Pa2BiRb3O9 (P-3m1); r2SCAN; electrons per atom (filled shells, Rb 4p) 5.9; band centre from the valence band top (filled shells, Rb 4p) -8.63 eV; electrons per atom (filled shells, Bi 6s) 1.1; band centre from the valence band top (filled shells, Bi 6s) -8.45 eV; electrons per atom (filled shells, Bi 6p) 1.1; band centre from the valence band top (filled shells, Bi 6p) -3.74 eV
SrCaNi10 (Pmmm); r2SCAN; electrons per atom (filled shells, Ni 3d) 8.9; band centre from the Fermi level (filled shells, Ni 3d) -1.86 eV
Ni7Sn2GeAs2 (I4/mmm); r2SCAN; electrons per atom (filled shells, As 4p) 3.6; band centre from the Fermi level (filled shells, As 4p) -3.90 eV
SnBeAsP (I2_12_12_1); r2SCAN; electrons per atom (filled shells, Sn 5s) 1.3; band centre from the valence band top (filled shells, Sn 5s) -8.00 eV; electrons per atom (filled shells, Sn 5p) 2.2; electrons per atom (filled shells, As 4s) 1.4; band centre from the valence band top (filled shells, As 4s) -11.00 eV; electrons per atom (filled shells, As 4p) 3.6
InGa4Sn (P6/mmm); r2SCAN; electrons per atom (filled shells, In 5s) 1.4; band centre from the Fermi level (filled shells, In 5s) -3.99 eV; electrons per atom (filled shells, In 5p) 1.3; band centre from the Fermi level (filled shells, In 5p) -3.81 eV; electrons per atom (filled shells, Ga 4s) 1.1; band centre from the Fermi level (filled shells, Ga 4s) -6.33 eV
Cu(C3H4O3N)2·2H2O (P-1); r2SCAN+rVV10; electrons per atom (filled shells, N 2p) 3.2; band centre from the valence band top (filled shells, N 2p) -5.70 eV; electrons per atom (filled shells, H 1s) 0.5; band centre from the valence band top (filled shells, H 1s) -6.08 eV; electrons per atom (filled shells, Cu 3d) 9.3; band centre from the valence band top (filled shells, Cu 3d) -2.07 eV
Pu2CeRb3O9 (Cm); r2SCAN+U; electrons per atom (filled shells, Rb 4p) 5.9; band centre from the valence band top (filled shells, Rb 4p) -9.39 eV; electrons per atom (filled shells, Ce 5d) 1.5; band centre from the valence band top (filled shells, Ce 5d) -2.71 eV; electrons per atom (filled shells, Ce 4f) 0.9; band centre from the valence band top (filled shells, Ce 4f) -1.60 eV
C15H14F2N2Si (P-1); r2SCAN+rVV10; electrons per atom (filled shells, N 2p) 3.1; band centre from the valence band top (filled shells, N 2p) -4.53 eV; electrons per atom (filled shells, H 1s) 0.7; band centre from the valence band top (filled shells, H 1s) -5.41 eV; electrons per atom (filled shells, Si 3p) 1.2; band centre from the valence band top (filled shells, Si 3p) -4.79 eV
CuRbAsCl6 (C2); r2SCAN+U+rVV10; electrons per atom (filled shells, As 4p) 2.2; electrons per atom (filled shells, Cl 3p) 5.5; band centre from the valence band top (filled shells, Cl 3p) -2.10 eV
Pt3Bi2S2 (I213); r2SCAN; electrons per atom (filled shells, S 3p) 4.5; band centre from the Fermi level (filled shells, S 3p) -4.46 eV
BaAg5Cd (I-4m2); r2SCAN; electrons per atom (filled shells, Ba 5p) 6.0; band centre from the Fermi level (filled shells, Ba 5p) -13.85 eV; electrons per atom (filled shells, Ag 4d) 9.9; band centre from the Fermi level (filled shells, Ag 4d) -4.86 eV; electrons per atom (filled shells, Cd 4d) 10; band centre from the Fermi level (filled shells, Cd 4d) -9.12 eV
Hf4CN (I4_1md); r2SCAN; electrons per atom (filled shells, Hf 5d) 2.8; band centre from the Fermi level (filled shells, Hf 5d) -2.26 eV; electrons per atom (filled shells, C 2p) 3.3; band centre from the Fermi level (filled shells, C 2p) -3.51 eV; electrons per atom (filled shells, N 2p) 4.1; band centre from the Fermi level (filled shells, N 2p) -5.14 eV
ZnCu2SbS4 (I-42m); r2SCAN; electrons per atom (filled shells, Cu 3d) 9.7; band centre from the Fermi level (filled shells, Cu 3d) -2.26 eV; electrons per atom (filled shells, Zn 3d) 10; band centre from the Fermi level (filled shells, Zn 3d) -7.48 eV; electrons per atom (filled shells, Sb 5s) 1.8; band centre from the Fermi level (filled shells, Sb 5s) -9.56 eV
CdMgTe2 (Pmn2_1); r2SCAN+rVV10; electrons per atom (filled shells, Cd 4d) 10; band centre from the valence band top (filled shells, Cd 4d) -8.08 eV; electrons per atom (filled shells, Te 5s) 1.9; band centre from the valence band top (filled shells, Te 5s) -10.50 eV; electrons per atom (filled shells, Te 5p) 5.2; band centre from the valence band top (filled shells, Te 5p) -1.76 eV
LuLaO3 (R-3c); r2SCAN; electrons per atom (filled shells, La 5d) 1.2; band centre from the valence band top (filled shells, La 5d) -2.58 eV; electrons per atom (filled shells, La 4f) 0.2; band centre from the valence band top (filled shells, La 4f) -1.78 eV; electrons per atom (filled shells, Lu 5d) 1.2; band centre from the valence band top (filled shells, Lu 5d) -2.74 eV
Nb2Mn3Co3O16 (P1); r2SCAN+U; electrons per atom (filled shells, O 2p) 4.8; band centre from the valence band top (filled shells, O 2p) -3.02 eV
MgB9N (R-3m); r2SCAN; electrons per atom (filled shells, B 2p) 2.3; band centre from the valence band top (filled shells, B 2p) -4.55 eV; electrons per atom (filled shells, N 2p) 4.3; band centre from the valence band top (filled shells, N 2p) -4.89 eV
Ag5TeSe2 (I4/mmm); r2SCAN+rVV10; electrons per atom (filled shells, Ag 4d) 9.8; band centre from the Fermi level (filled shells, Ag 4d) -4.13 eV; electrons per atom (filled shells, Te 5s) 1.9; band centre from the Fermi level (filled shells, Te 5s) -11.17 eV; electrons per atom (filled shells, Te 5p) 4.7; band centre from the Fermi level (filled shells, Te 5p) -2.63 eV
ZnIrNiSc (Pmmm); r2SCAN; electrons per atom (filled shells, Sc 3d) 2.0; band centre from the Fermi level (filled shells, Sc 3d) -2.99 eV; electrons per atom (filled shells, Ni 3d) 8.9; band centre from the Fermi level (filled shells, Ni 3d) -1.91 eV; electrons per atom (filled shells, Ir 5d) 8.3; band centre from the Fermi level (filled shells, Ir 5d) -2.93 eV
FeRh6Zn5 (Immm); r2SCAN; electrons per atom (filled shells, Fe 3d) 6.4; band centre from the Fermi level (filled shells, Fe 3d) -3.78 eV; electrons per atom (filled shells, Rh 4d) 8.7; band centre from the Fermi level (filled shells, Rh 4d) -2.15 eV; electrons per atom (filled shells, Zn 3d) 10; band centre from the Fermi level (filled shells, Zn 3d) -6.79 eV
GaInAuLa (F-43m); r2SCAN; electrons per atom (filled shells, La 5d) 2.4; band centre from the Fermi level (filled shells, La 5d) -3.00 eV; electrons per atom (filled shells, La 4f) 0.2; band centre from the Fermi level (filled shells, La 4f) -1.87 eV; electrons per atom (filled shells, Au 5d) 9.6; band centre from the Fermi level (filled shells, Au 5d) -4.73 eV
Cu3YBa2O7 (Pmmm); r2SCAN; electrons per atom (filled shells, Ba 5p) 5.9; band centre from the Fermi level (filled shells, Ba 5p) -10.90 eV; electrons per atom (filled shells, Y 4d) 1.2; band centre from the Fermi level (filled shells, Y 4d) -3.63 eV; electrons per atom (filled shells, Cu 3d) 9.2; band centre from the Fermi level (filled shells, Cu 3d) -2.78 eV
C6H18N2O6S2Zn (C2/c); r2SCAN+rVV10; electrons per atom (filled shells, C 2p) 3.0; band centre from the valence band top (filled shells, C 2p) -4.81 eV; electrons per atom (filled shells, O 2p) 5.0; band centre from the valence band top (filled shells, O 2p) -3.42 eV; electrons per atom (filled shells, S 3p) 2.1; band centre from the valence band top (filled shells, S 3p) -5.09 eV
LiSbP4O12 (C2/c); r2SCAN; electrons per atom (filled shells, Sb 5s) 1.8; band centre from the valence band top (filled shells, Sb 5s) -5.30 eV; electrons per atom (filled shells, Sb 5p) 1.2; band centre from the valence band top (filled shells, Sb 5p) -5.15 eV; electrons per atom (filled shells, P 3p) 1.1; band centre from the valence band top (filled shells, P 3p) -6.31 eV
Ba3Ga2Al3 (P63/mmc); r2SCAN; electrons per atom (filled shells, Al 3p) 2.4; band centre from the Fermi level (filled shells, Al 3p) -2.49 eV
PtNiTiMg (F-43m); r2SCAN; electrons per atom (filled shells, Ti 3d) 3.0; band centre from the Fermi level (filled shells, Ti 3d) -2.41 eV; electrons per atom (filled shells, Ni 3d) 8.9; band centre from the Fermi level (filled shells, Ni 3d) -2.14 eV; electrons per atom (filled shells, Pt 5d) 9.1; band centre from the Fermi level (filled shells, Pt 5d) -4.23 eV
Yb2RhOsO6 (C2/m); r2SCAN; electrons per atom (filled shells, Os 5d) 5.7; band centre from the Fermi level (filled shells, Os 5d) -4.22 eV; electrons per atom (filled shells, O 2p) 4.9; band centre from the Fermi level (filled shells, O 2p) -5.35 eV
C2H8Cl2N4O2Zn (P-1); r2SCAN+rVV10; electrons per atom (filled shells, Zn 3d) 10; band centre from the valence band top (filled shells, Zn 3d) -4.43 eV; electrons per atom (filled shells, C 2p) 1.6; band centre from the valence band top (filled shells, C 2p) -5.95 eV; electrons per atom (filled shells, O 2p) 4.9; band centre from the valence band top (filled shells, O 2p) -3.03 eV
Al2ZnPt3Zr3 (Amm2); r2SCAN; electrons per atom (filled shells, Zr 4d) 3.0; band centre from the Fermi level (filled shells, Zr 4d) -2.65 eV; electrons per atom (filled shells, Pt 5d) 8.9; band centre from the Fermi level (filled shells, Pt 5d) -4.20 eV; electrons per atom (filled shells, Zn 3d) 9.9; band centre from the Fermi level (filled shells, Zn 3d) -7.31 eV
Al5MnSc (P4/mmm); r2SCAN; electrons per atom (filled shells, Sc 3d) 2.2; band centre from the Fermi level (filled shells, Sc 3d) -2.07 eV; electrons per atom (filled shells, Mn 3d) 6.0; band centre from the Fermi level (filled shells, Mn 3d) -2.05 eV; electrons per atom (filled shells, Al 3p) 2.2; band centre from the Fermi level (filled shells, Al 3p) -3.38 eV
Tb6Ni2Ga (Immm); r2SCAN; electrons per atom (filled shells, Ga 4p) 2.5; band centre from the Fermi level (filled shells, Ga 4p) -1.75 eV
Ga8Cu3Ca3 (C2/m); r2SCAN; electrons per atom (filled shells, Cu 3d) 9.7; band centre from the Fermi level (filled shells, Cu 3d) -3.34 eV; electrons per atom (filled shells, Ga 4s) 1.2; band centre from the Fermi level (filled shells, Ga 4s) -6.34 eV; electrons per atom (filled shells, Ga 4p) 2.4; band centre from the Fermi level (filled shells, Ga 4p) -3.13 eV